Computed values

| Crystal | Symmetry | Case | Functional | Result |
|---|---|---|---|---|
| monoclinic NbMo5 | C2/m, monoclinic | - | DFT-r2SCAN | a-axis lattice constant 9.511 Å; length of lattice vector b 4.487 Å; unit-cell parameter c 5.500 Å |
| monoclinic WMo3P6As2 | Cm, monoclinic | P-site O (OP) (site 2 of 6), 1 out of 18 | DFT-r2SCAN | a-axis lattice constant 11.25 Å; length of lattice vector b 3.184 Å; unit-cell parameter c 10.13 Å; average distance from the impurity site to the 5 nearest atoms 2.341 Å; change in average atomic volume -1.234 % |